First-principles data

HSE run on gallium nitride (GaN), interstitial Mo, charge +2, spin 1, about Cs symmetry, nucleus: Ga with 4 N at 1.91 to 1.99 Å, 3.87 Å from the atom with the most spin, mean of 2 alike finished: e²qQ/h for ⁶⁹Ga = 19.8 MHz, electric field gradient asymmetry parameter = 0.85, site spin magnetisation (Voronoi-cell integration) = 0.001 electrons, s contribution to the site's PAW-sphere spin magnetisation = 0.001 electrons